Simulation summary

1T-TiS2 (#164) | r²SCAN+D3(BJ) | G_H 32.21 GPa | polycrystalline Young's modulus (Hill) 77.67 GPa | C11 157.0 GPa | C12 31.39 GPa | C13 10.77 GPa | C33 47.15 GPa
Li2ReI6 (P-31m) | rVV10 (remark: not the ground state) | G_H 7.92 GPa | polycrystalline Young's modulus (Hill) 20.45 GPa | C11 37.50 GPa | C12 11.42 GPa | C13 6.62 GPa | C33 26.44 GPa
SrMoWS6 (C2/c) | PET-OMAD-S (machine-learned potential) | G_H 17.29 GPa | polycrystalline Young's modulus (Hill) 46.75 GPa | Γ-point frequency of the computational cell's topmost phonon branch 433.0 cm^-1 | ΔE relative to the C2 configuration 0.124 meV per atom | Poisson's ratio (Voigt–Reuss–Hill average) 0.352 | speed of sound (longitudinal, polycrystalline) 4.100 km/s
Ga2CuAgO4 (#187) | r²SCAN | G_H 57.51 GPa | polycrystalline Young's modulus (Hill) 155.0 GPa | C11 264.8 GPa | C12 93.91 GPa | C13 92.72 GPa
Sc2GaAl2N5 (#119) | PET-OMat-S+D3(BJ) (machine-learned potential) | G_H 71.83 GPa | polycrystalline Young's modulus (Hill) 188.8 GPa | C11 312.4 GPa | C12 56.95 GPa | C13 136.0 GPa | C33 239.0 GPa
CoAuInSb (#10) | SevenNet-0 (machine-learned potential) | G_H 21.91 GPa | polycrystalline Young's modulus (Hill) 60.43 GPa | Poisson's ratio (Voigt–Reuss–Hill average) 0.379 | speed of sound (longitudinal, polycrystalline) 3.333 km/s | speed of sound (shear waves, polycrystal) 1.472 km/s | Debye temperature derived from elastic moduli 181.6 K
Rb4CdZnSn2 (#12) | PBEsol | G_H 6.79 GPa | polycrystalline Young's modulus (Hill) 17.51 GPa | Poisson's ratio (Voigt–Reuss–Hill average) 0.290 | speed of sound (longitudinal, polycrystalline) 2.386 km/s | speed of sound (shear waves, polycrystal) 1.297 km/s
Ta2TiVC3 (Cm) | PET-OMat-S (machine-learned potential) | G_H 150.2 GPa | polycrystalline Young's modulus (Hill) 368.0 GPa | Poisson's ratio (Voigt–Reuss–Hill average) 0.225 | speed of sound (longitudinal, polycrystalline) 6.514 km/s | speed of sound (shear waves, polycrystal) 3.881 km/s | Debye temperature derived from elastic moduli 561.6 K